First-principles data

r2SCAN predicts that one impact of a neutral 6.8 eV Xe atom on bare Pt(111) (incident at 30° from the normal, on a line that passes 0.68 Å from Pt at the top and 1.95 Å from Pt at the top, slab at 0 K, at the moment of the greatest force on the projectile) (remark: not checked against measurements; one trajectory, not a mean) has a system potential energy measured from that of the unperturbed target and the free projectile of 4.12 eV.
r²SCAN+rVV10 on r²SCAN geometries gives one impact of a neutral 50 eV Ar atom on (2×1)-reconstructed silicon (100) surface with one bromine atom bonded to each dimer atom (incident along the normal, on a line that passes 0.53 Å from Si 2.5 Å below the top and 1.39 Å from Si 3.8 Å below the top, slab at 0 K, at the moment of the greatest force on the projectile) (remark: not checked against measurements; one trajectory, not a mean) a system potential energy measured from that of the unperturbed target and the free projectile of 24.25 eV.